## GaAlN2 in P3m1
DFT (PBEsol) results
calculated widest gap near the Fermi level: 2.838 eV
calculated gap between filled and empty levels: 2.838 eV

## HfZrSnSe6 in P3m1, Br substituting for Se (site 1 of 6), 1 in 24
PBE+D3(BJ) results
lattice constant a: 3.770 Å
lattice constant c: 18.25 Å
mean distance from the doped site to its 3 nearest neighbours: 2.883 Å
change in volume per atom: 0.769 %

## hexagonal lanthanum(III) oxide (0001) in P-3m1, t_film = 6.0 Å
DFT (PBEsol) results
surface energy: 0.8 J/m²

## CoMnF4, (100) film, film thickness ca. 10 Å, Miller indices {110} referred to the underlying tetragonal lattice
r2SCAN meta-GGA results
remark: not the ground state
net magnetic moment: 1.3 μB per atom

## HfTeHF in Pmmm
HSE06 hybrid DFT results
calculated band gap: 0.0 eV

## Cu4SeSO10 in Cm
DFT-LDA results
remark: doubtful: it includes the strain energy of another functional's geometry
formation energy: -0.8 eV per atom

## NbTa2N3 (10-10) in P-62c, t_film = 9.1 Å
r2SCAN meta-GGA results
work function: 4.6 eV

## Ru3WO8 in Pmmm, neutral V_Ru (site 1 of 3), 24-atom cell, μ_i = μ_i(pure element)
DFT (PBEsol) results
formation energy: 2.7 eV

## TaSTe (001) in F-43m, t_film = 10.6 Å
DFT (PBE) results
surface energy: 0.2 J/m²

## manganese disilicide (101) in I4/mcm, t_film = 3.6 Å
DFT (PBE) results
remark: doubtful
work function: 4.7 eV

## α-MnTe in P63/mmc, (10-10) surface, 11.0 Å film
DFT-LDA results
remark: not the ground state
density of states within about 0.2 eV of the Fermi level: 0.738 states/eV per atom
spin polarisation near the Fermi level: -3.87 %
largest spin moment on one atom: 4.103 μB

## Ti2ZrHfO8 in P2
DFT (PBE) results
density: 5.891 g/cm³
mean distance to the nearest neighbour: 1.923 Å
lattice constant a: 4.798 Å
lattice constant b: 5.720 Å
lattice constant c: 5.068 Å
β of the conventional cell: 90.19 °

## W4S3Se3Te2 in P3m1, Sb_Te (site 1 of 2), 1 of 6 replaced
r2SCANh results
remark: doubtful
net spin moment of the cell: 0.996 μB

## HfSSe in P3m1, neutral V_Se, periodic cell with 27 atoms
PBE+D3(BJ) results
mean outward shift of the defect site's first shell of neighbours: 0.296 Å
largest shift of a host atom: 0.297 Å

## ZrSi2-type hafnium disilicide, neutral V_Si (next to 4 Hf and 4 Si), periodic cell with 30 atoms
r2SCAN meta-GGA results
density of states within about 0.4 eV of the Fermi level: 0.233 states/eV per atom

## L12 Ir3V (111), t_film = 8.8 Å
r2SCAN meta-GGA results
work function: 5.4 eV

## NiPd2IrGe2 (010) in P21/m, t_film = 3.8 Å
r2SCAN meta-GGA results
surface energy: 1.6 J/m²

## TiWN in P3m1, (11-20) surface, 7.5 Å film
SevenNet-0 (machine-learned potential) results
surface energy: 2.4 J/m²

## CuPt-ordered GaInSb2 (11-20) in R3m, t_film = 11.4 Å
DFT-LDA results
ionization potential: 4.6 eV

## VTaS4 in P-6m2
PBE+D3(BJ) results
density of states within about 0.4 eV of the Fermi level: 0.529 states/eV per atom
spin polarisation near the Fermi level: -14.06 %
largest spin moment on one atom: 0.814 μB

## SnGeSc4Te8 in C222
DFT (PBE) results
volume: 30 Å³ per atom

## Pb2Pd in I4/mcm
DFT (PBE) results
density of states within about 0.4 eV of the Fermi level: 0.475 states/eV per atom

## Mg5ZnSe6 in Cmmm, Br substituting for Se (site 4 of 4), 8.33% Br
DFT-LDA results
calculated widest gap near the Fermi level: 0.607 eV
calculated gap between filled and empty levels: 0.000 eV

## Bi2TeSe2 in C2/m, sheet, 2 monolayers
PBE+D3(BJ) results
mean distance to the nearest neighbour: 2.932 Å
height between the outermost atoms: 17.22 Å
mean spacing of the layers: 9.816 Å

## Pd2CaGe2 in I4/mmm
WC results
density of states within about 0.4 eV of the Fermi level: 0.516 states/eV per atom

## Al2Sc3N5 (010) in Immm, t_film = 6.6 Å
DFT-LDA results
calculated smallest direct gap: 0.695 eV

## SnSSe in Cm, sheet, 1 layer thick
PBE+D3(BJ) results
remark: doubtful
ionization potential: 6.1 eV

## BiSb3Se3Te3 in Cm, neutral V_Se (site 2 of 3), periodic cell with 30 atoms
DFT-LDA results
calculated gap between filled and empty levels: 0.073 eV

## Al4GaAs4Sb in R3m, neutral Ga_Al (site 3 of 4), 40-atom cell, μ_i = μ_i(pure element)
r2SCAN+D3(BJ) results
formation energy: 0.3 eV

## 3C-SiC in F-43m, Al substituting for Si, 1 in 16
PBE+D3(BJ) results
remark: doubtful
net spin moment of the cell: 0.199 μB
largest spin moment on one atom: 0.016 μB

## InScN2 in C2/m
WC results
mean electron effective mass: 0.43 electron masses

## GeC2N4 in Pn-3m
r2SCAN meta-GGA results
volume: 23 Å³ per atom